- Rb2TiF6 [P-3m1]: r2SCAN+rVV10 energy of formation -3.58 eV/atom
- CdPbP14 [Pnma]: r²SCAN energy of formation -0.10 eV/atom
- Rh17Ge22 [I-42d]: r²SCAN energy of formation -0.47 eV/atom
- Sr2Y2Cu13 [R-3m]: PBE energy of formation -0.11 eV/atom
- CaBeSi [I4_1md]: r²SCAN energy of formation -0.32 eV/atom
- Pa2C2BrCl [P4mm]: BEEF-vdW energy of formation -1.06 eV/atom
- Y4Ni3Si4 [P-6m2]: r²SCAN energy of formation -0.67 eV/atom
- Li3GaO3 [P-31m]: r²SCAN energy of formation -1.97 eV/atom